Calculated properties

Crystal & Case & Method & Remark & Final-state (screening) part of the O 1s shift (relative to the substrate's own line) [eV] \\
\hline
hydroxylated wurtzite ZnO(0001), with 5.6 bridging OH per nm² & surface O atom (bonded to H and Zn, and to B of the adsorbate; 0.7 Å above the adsorbate-free surface's top heavy atom) beside reacted BCl3 (split into BCl (on O) and 2 × Cl (on Zn)), coverage 0.92 per nm² & r2SCAN ΔSCF on r2SCAN+rVV10 geometries & its lab check passed, but had no case like this; the slab has an unscreened polarization field; other products may be lower & 1.76 \\